Computed values

HSE06 gives substitutional germanium paired with substitutional sulfur in Si-I (total magnetic moment 0 μB for q = +2 and 1 μB for q = +1) a (2+/1+) CTL above the VBM of 0.51 eV and a (2+/1+) CTL below the CBM of 0.63 eV. HSE06 + a hydrogenic model with r²SCAN's band mass gives beryllium at the aluminum position in Al₄Sb₃As in P4̄3m (ordered alloy) (remark: spin-orbit coupling matters here, and is left out; not checked against measurements) a (0/1−) CTL above the VBM of 0.06 eV and a (0/1−) CTL below the CBM of 1.37 eV. r²SCAN gives beryllium at the gallium position paired with zinc at the gallium position in hexagonal GaN (total magnetic moment 1 μB for q = +1 and 0 μB for q = 0) (remark: one charge is never the lowest (negative U); this method missed its lab check) a (1+/0) CTL above the VBM of 0.06 eV and a (1+/0) CTL below the CBM of 2.31 eV. r²SCAN+rVV10 with HSE06 band edges predicts that calcium at the arsenic position in α-As₂Se₃ (4e position, CN = 3 (Se), average neighbour distance 2.42 Å) (remark: a charge may not be stable; this method missed its lab check) has a (3+/1+) CTL above the VBM of 0.05 eV, a (3+/1+) CTL below the CBM of 1.94 eV, a (1+/1−) CTL above the VBM of 0.76 eV and a (1+/1−) CTL below the CBM of 1.24 eV. G₀W₀@r²SCAN + r²SCAN relaxation energies gives lithium at the lanthanum position in A-type La₂O₃ (remark: r2SCAN misplaces the host's 4f levels; the host's gap may be too narrow; the carriers probably lie mostly on the host's atoms; not converged with the cell's size; not checked against measurements) a (0/2−) CTL above the VBM of 1.37 eV. DD-r²SCAN gives hafnium at the yttrium position paired with an oxygen-site vacancy in bixbyite Y₂O₃ (minimum-energy configuration at every charge state) (remark: a doubtful electronic state; not checked against measurements) a (0/1−) CTL above the VBM of 6.20 eV, a pressure coefficient of ε(0/-1) − E_V of 28 meV/GPa and a pressure coefficient of the (0/-1) transition level relative to the conduction band, as depth below the CBM of 1 meV/GPa. r²SCAN+rVV10 with HSE06 band edges predicts that Ni on Mg's site in MgZnSe2 in P-4m2 (an ordered alloy) (remark: less sure for a partly filled d or f shell; the host's gap may be too narrow; this method missed its lab check) has a (1+/0) CTL above the VBM of 0.54 eV, a (1+/0) CTL below the CBM of 2.40 eV, a (0/1−) CTL above the VBM of 2.28 eV and a (0/1−) CTL below the CBM of 0.67 eV. DD-RSH-CAM gives arsenic at the oxygen position in inverse spinel Zn₂SnO₄ in P4₁22 (8d site, nearest neighbors 3 Zn + 1 Sn, mean bond length 2.04 Å) (remark: a lower state may be missing; the host's gap may be too wide; this method missed its lab check) a (1+/0) CTL above the VBM of 3.36 eV, a (1+/0) CTL below the CBM of 1.42 eV, a (0/1−) CTL above the VBM of 3.98 eV and a (0/1−) CTL below the CBM of 0.80 eV. r²SCAN with HSE06 band edges + a hydrogenic model with r²SCAN's band mass predicts that Y on Zn's site in MgZn7Se8 in F-43m (an ordered alloy, on the 4b site with 4 Se neighbours at a mean 2.47 Å) (remark: the host's gap may be too narrow; this method missed its lab check) has a (1+/0) CTL above the VBM of 2.47 eV and a (1+/0) CTL below the CBM of 0.02 eV. r²SCAN with HSE06 band edges predicts that interstitial C in Ga3AlP4 in P-43m (an ordered alloy) (remark: a lower state may be missing; a charge may not be stable) has a (2+/1+) CTL above the VBM of 0.17 eV and a (2+/1+) CTL below the CBM of 2.11 eV. DD-r²SCAN predicts that Ca on Ga's site next to Fe on Ga's site in beta-Ga2O3 in C2/m (in its lowest form at each charge) (remark: not checked against measurements) has a (1+/0) CTL above the VBM of 0.94 eV, a pressure coefficient of ε(+1/0) − E_V of 16 meV/GPa and a pressure coefficient of the (+1/0) transition level relative to the conduction band, as depth below the CBM of 28 meV/GPa. DD-r²SCAN gives rhodium at the gallium position in zinc-blende GaP in F4̄3m (minimum-energy configuration at every charge state) (remark: the spin is unsure; not checked against measurements) a (0/1−) CTL above the VBM of 0.90 eV, a pressure coefficient of ε(0/-1) − E_V of 22 meV/GPa and a pressure coefficient of the (0/-1) transition level relative to the conduction band, as depth below the CBM of -40 meV/GPa. r²SCAN gives gallium at the silicon position paired with a carbon interstitial in 4H-SiC in P6₃mc (minimum-energy configuration at every charge state) (remark: not checked against measurements) a (0/1−) CTL above the VBM of 1.65 eV, a pressure coefficient of ε(0/-1) − E_V of 1 meV/GPa and a pressure coefficient of the (0/-1) transition level relative to the conduction band, as depth below the CBM of 1 meV/GPa. DD-r²SCAN predicts that lutetium at the hafnium position paired with tin at the hafnium position in baddeleyite-type HfO₂ (minimum-energy configuration at every charge state) (remark: not checked against measurements) has a (0/1−) CTL above the VBM of 1.02 eV, a pressure coefficient of ε(0/-1) − E_V of -5 meV/GPa and a pressure coefficient of the (0/-1) transition level relative to the conduction band, as depth below the CBM of 13 meV/GPa. HISS gives gallium at the silicon position paired with a germanium-site vacancy in zinc-blende SiGe (ordered alloy, total magnetic moment 1 μB for q = 0 and 2 μB for q = -1) (remark: the same atoms are lower as another defect; the spin is unsure; this method missed its lab check) a (0/1−) CTL above the VBM of 0.56 eV and a (0/1−) CTL below the CBM of 0.79 eV. HISS predicts that a vacancy of Ge in alpha-quartz GeO2 in P3121 (net spin 0 μB at charge -2 and 1 μB at charge -3, in a metastable form at charge -2) (remark: one charge is never the lowest (negative U); an unsure charge correction; this method missed its lab check) has a (2−/3−) CTL above the VBM of 5.58 eV and a (2−/3−) CTL below the CBM of 1.34 eV. r²SCAN with HSE06 band edges + a polaron self-interaction correction gives Ba on In's site in ZnInGaO4 in R3m (remark: a charge may not be stable; the host's gap may be too narrow; the carriers probably lie mostly on the host's atoms; this method missed its lab check) a (1+/0) CTL above the VBM of 0.59 eV and a (1+/0) CTL below the CBM of 2.44 eV. DD-r²SCAN predicts that Rh on Ge's site in diamond-cubic Ge in Fd-3m (in its lowest form at each charge) has a (1+/0) CTL above the VBM of 0.31 eV, a pressure coefficient of ε(+1/0) − E_V of -2 meV/GPa and a pressure coefficient of the (+1/0) transition level relative to the conduction band, as depth below the CBM of 50 meV/GPa. r²SCAN with HSE06 band edges predicts that boron at the cerium position in cubic CeO₂ (remark: r2SCAN misplaces the host's 4f levels; the host's gap may be too narrow; the carriers probably lie mostly on the host's atoms; this method missed its lab check) has a (3+/1+) CTL above the VBM of 1.43 eV, a (3+/1+) CTL below the CBM of 2.20 eV, a (1+/1−) CTL above the VBM of 1.47 eV and a (1+/1−) CTL below the CBM of 2.16 eV. r²SCAN predicts that W interstitial in hydrogenated amorphous silicon carbonitride (a-SiCN:H, 39 at.% H) (mean over the most stable site of each cell) (remark: not checked against measurements; the glass is a bond-switching model) has a (2+/1+) CTL above the VBM of 0.54 eV and a (1+/0) CTL above the VBM of 0.93 eV. HSE06 predicts that lanthanum at the hafnium position paired with titanium at the hafnium position in zircon-type HfSiO₄ (minimum-energy configuration at every charge state) (remark: not checked against measurements) has a (0/1−) CTL above the VBM of 0.93 eV, a pressure coefficient of ε(0/-1) − E_V of -1 meV/GPa and a pressure coefficient of the (0/-1) transition level relative to the conduction band, as depth below the CBM of 25 meV/GPa. DD-RSH-CAM gives iridium at the magnesium position in magnesium zinc oxide (MgZnO₂) in Pmc2₁ (ordered alloy) (remark: spin-orbit coupling matters here, and is left out; less sure for a partly filled d or f shell; the host's gap may be too wide) a (3+/2+) CTL above the VBM of 2.17 eV, a (3+/2+) CTL below the CBM of 3.56 eV, a (2+/1+) CTL above the VBM of 2.72 eV, a (2+/1+) CTL below the CBM of 3.01 eV, a (1+/0) CTL above the VBM of 3.58 eV and a (1+/0) CTL below the CBM of 2.16 eV. DD-r²SCAN predicts that ruthenium at the titanium position in rutile TiO₂ (total magnetic moment 2 μB for q = 0 and 1 μB for q = -1) (remark: depends on the cell's size) has a (0/1−) CTL above the VBM of 2.25 eV and a (0/1−) CTL below the CBM of 1.23 eV. DD-r²SCAN predicts that copper at the zirconium position in monoclinic ZrO₂ in P2₁/c (total magnetic moment 2 μB for q = +1 and 1 μB for q = 0) (remark: the same atoms are lower as another defect; the host itself traps this carrier about as well) has a (1+/0) CTL above the VBM of 0.92 eV and a (1+/0) CTL below the CBM of 5.09 eV.